First-principles data

Si(110) (space group No. 11), slab thickness 9.7 Å, H-passivated by GGA-PBEsol => E_vac − E_VBM 4.72 eV
AgZn4 (space group Immm), (001) surface, 6.8 Å film by OFR2 (remark: doubtful: it includes the strain energy of another functional's geometry) => E_surf 1.20 J/m²
lead cadmium sulfide (Pb₄CdS₅) (space group No. 87) by r²SCAN+rVV10 => electron effective mass m* 0.22 m₀
rhodium bromide (RhBr₃), 2D sheet by HISS => E_vac − E_CBM 4.15 eV
tin platinum selenide (SnPt₃Se₈) (space group No. 164), neutral vacant Pt site (site 2 of 2), 36-atom supercell by HSE06+D3(BJ) => near-Fermi-level density of states (DOS, window half-width ≈ 0.4 eV) 0.242 states/eV per atom
Al₄AsPSb₂ (space group No. 10) by SCAN+rVV10 (remark: doubtful: it includes the strain energy of another functional's geometry) => enthalpy of mixing ΔH_mix from the R3̄m end members Al₂AsSb and Al₂PSb 3.892 meV/atom
zirconium nickel phosphide (Zr₂NiP₂) (space group No. 194), (101̄0) surface plane, 13.0 Å thick layer by GGA-PBEsol => work function φ 3.75 eV
intermetallic Pd₉AgBi₂ (space group No. 123), neutral O interstitial, 24-atom supercell by r2SCAN meta-GGA => largest displacement magnitude among host-lattice atoms 0.288 angstrom
intermetallic PtNi₄ (space group No. 87), neutral vacant Ni site, 30-atom supercell by r2SCAN meta-GGA => near-Fermi-level density of states (DOS, window half-width ≈ 0.4 eV) 1.090 states/eV per atom, spin polarization ratio near the Fermi energy -71.00 %, total magnetization of the cell 20.49 Bohr magnetons, maximum site-projected spin moment 0.894 Bohr magnetons
intermetallic NbPdCu₄ (space group No. 216), neutral vacant Nb site, 24-atom supercell by r²SCAN+SOC => near-Fermi-level density of states (DOS, window half-width ≈ 0.4 eV) 0.454 states/eV per atom
ZrTa2MoS8 (space group Pmm2), neutral Mo-on-Ta antisite (site 2 of 2), 24-atom cell by r²SCAN+rVV10 => spin polarization ratio near the Fermi energy 22.12 %, maximum site-projected spin moment 0.348 Bohr magnetons
intermetallic Rh₂Ga₅ (space group No. 15) by GGA-PBEsol => cell volume per atom 15.6 Å^3/atom
ordered Sn₀.₅Ge₀.₅O₂ (space group No. 12) by GGA-PBEsol => calculated maximum bandgap in the neighbourhood of the Fermi energy 2.171 eV, calculated occupied-unoccupied gap 2.171 eV
Al2SiSe (space group I-42d), (110) surface, 10.1 Å film by MS-PBEl (remark: doubtful: it includes the strain energy of another functional's geometry) => E_surf 0.72 J/m²
Ti6PtAu (space group Pm-3), neutral Ti vacancy, 32-atom cell, from the pure elements by MS0 (remark: doubtful: it includes the strain energy of another functional's geometry) => E_f 2.64 eV
ramsdellite-type TiO₂, P-on-O substitution (site 1 of 2), 1 of 16 replaced by r²SCAN+D3(BJ)-ATM => calculated maximum bandgap in the neighbourhood of the Fermi energy 0.435 eV, calculated occupied-unoccupied gap 0.260 eV; vs observed: undoped TiO2 (phase not stated): band gap = 3.2 eV
Ca2Ni4PAs3 (space group P-4m2), S substituting for P, 1 in 4 by r2SCAN meta-GGA => a 4.097 angstrom, unit-cell edge length c 9.410 angstrom, mean dopant–neighbour distance over the 4 closest atoms 2.355 angstrom, ΔV_atom/V_atom 0.396 %
intermetallic Ag₈In(001) (space group No. 139), 8.3 Å thick layer by HSEsol => calculated bandgap energy 0.00 eV
osmium ruthenium phosphide (OsRuP₄) (space group No. 10), (110) surface plane, 12.6 Å thick layer by HLE17 => work function φ 5.85 eV
As₂Se₃ (space group No. 12), Ir-on-As substitution (3-fold site), 1 of 12 replaced by HSE06 hybrid DFT => calculated maximum bandgap in the neighbourhood of the Fermi energy 0.941 eV, calculated occupied-unoccupied gap 0.941 eV; vs observed: undoped As2Se3 (amorphous): optical gap = 1.73 eV (300 K, bulk glass)
zirconium titanium silicide (ZrTiSi) (space group No. 139), (001) surface plane, 7.3 Å thick layer by GGA-PBEsol => work function φ 3.29 eV
InGa5P3As3 (space group Pmm2), Si substituting for As (site 1 of 2), 1 in 6 by r²SCAN+D3(BJ)-ATM => substitution energy E_sub 1.70 eV
intermetallic WAu(110) (space group No. 221), 18.1 Å thick layer by r2SCAN meta-GGA => mean NN distance 2.749 angstrom, vertical distance between the film's topmost and bottommost nuclei 17.07 angstrom, shortest interatomic distance 2.728 angstrom
MoO2Cl2 (space group Pmc21) by rVV10 => calculated minimum direct band gap 2.054 eV
B2 IrAl, W-on-Ir substitution, 1 of 16 replaced by MS-B86bl (remark: doubtful: it includes the strain energy of another functional's geometry) => substitution energy E_sub 2.60 eV
scandium tin oxide (Sc₃SnO) (space group No. 127), (100) surface plane, 9.2 Å thick layer by HSE06 hybrid DFT => near-Fermi-level density of states (DOS, window half-width ≈ 0.2 eV) 0.680 states/eV per atom
calcium lanthanum tin oxide (CaLa₂SnO₆) (space group No. 148), Nb-on-Sn substitution, 1 of 4 replaced by AM05 => total magnetization of the cell 1 Bohr magnetons, maximum site-projected spin moment 0.537 Bohr magnetons
GaAlBN₃ (space group No. 4), Si-on-B substitution, 1 of 6 replaced by r²SCAN+D3(BJ) (remark: doubtful: it includes the strain energy of another functional's geometry) => substitution energy E_sub 2.34 eV
Hf2TaS5Te (space group P1) by vdW-DF-C09 => near-Fermi-level density of states (DOS, window half-width ≈ 0.4 eV) 0.351 states/eV per atom
yttrium silver sulfide (YAgS₂) (space group No. 12), (001) surface plane, 12.2 Å thick layer by HSE06 hybrid DFT => E_surf 1.02 J/m²
Pd2Sn (space group P-62m) by BEEF-vdW (remark: doubtful: it includes the strain energy of another functional's geometry) => E_f -0.50 eV per atom
Ba5Ca (space group Amm2), (010) surface, 6.4 Å film by DFT-LDA (remark: doubtful: the cells may differ in a second way, such as a distortion that only some of them made, so their differences needn't come from the stated change) => E_surf 0.67 J/m²